Computed values

## orthorhombic ZnMg₂CdSe₂Te₂ (Cmm2)
GGA-PBE results
polycrystalline longitudinal sound velocity: 3.752 km s⁻¹
shear sound speed (polycrystalline): 1.889 km s⁻¹
Debye temperature Θ_D from the average sound velocity: 202.9 K

## tetragonal Ti₂CN(110) (P4/mmm), 8.5 Å thick
r²SCAN results
remark: doubtful: it includes the strain energy of another functional's geometry
surface energy σ: 1.53 J m-2

## InGaO3 (R-3), (0001) surface, 18.8 Å film
PBE+D3 results
remark: doubtful: it includes the strain energy of another functional's geometry
surface energy σ: 1.33 J m-2

## AlP (I-4m2), Zn substituting for Al, under -2% of biaxial strain in the (001) plane, 1 in 16
vdW-DF-C09 results
calculated largest spacing between adjacent energy levels near the Fermi level: 1.257 eV
calculated E_LUMO − E_HOMO: 0.000 eV
experiment: undoped AlP (F-43m): band gap = 2.45 eV (300 K, indirect)

## Ruddlesden-Popper ZrBa₂O₄ (I4/mmm), Sb at the Zr position (SbZr), substituted fraction x = 1/5
MACE-MPA-0 (machine-learned potential) results
energy of substitution: 5.59 eV

## MgCdHf2Re4Fe4 (P1)
r²SCAN results
net spin moment: 0.62 μB/atom

## hexagonal ordered Ta₀.₂₅Nb₀.₇₅N(112̄0) (P6̄m2), 5.9 Å thick
r²SCAN results
density of states within about 0.2 eV of the Fermi energy: 0.554 states/eV per atom

## orthorhombic CoW₂B₂(100) (Immm), 7.9 Å thick
GGA-PBEsol results
surface energy σ: 4.27 J m-2